Computed values

Q: What does WC give for Al3Sn (Pm-3n, cubic) (remark: doubtful)?
A: The electronic density of states near the Fermi level (within about 0.2 eV) is 0.592 states/eV per atom.